Computed values

[rev-vdW-DF2] amorphous SiO2 with 4.1 OH per nm², band of the bend of OH bonded to Si (mixed with the Si-O stretch of OH bonded to Si; the higher in wavenumber of 2 such; 2 modes per cell) at the reacting site before the step O-H* + O-MoCl4* → (O)2MoCl3* + HCl (earlier: MoCl5 binds at O-H and loses Cl as HCl), 1.5 nm² cell (remark: not checked against measurements; one small patch, and a learned potential made the glass): per-cell infrared absorption intensity for light polarized normal to the surface = 30 km/mol
[r2SCAN+rVV10] dimerized Si(100) slab (2×1 reconstruction, one terminal H per dimer atom), band of the bend of SiH bonded to three Si (4 modes per cell) at the reacting site after the step Si-H* + Si(nPr)Cl3 → Si-Si(nPr)Cl2* + HCl, slab model with a cell area of 1.2 nm² (remark: not checked against measurements; this method's intensities are noisy on Si and Ge, and weak ones by twofold or more; the product may have lower forms): per-cell infrared absorption intensity for light polarized normal to the surface = 0.7 km/mol